Calculated properties

crystal  space group  functional  ΔE relative to the MoSi2-type structure [meV/atom]
WSi2  Fm-3m, no. 225  MACE-MPA-0 (machine-learned potential)  875.1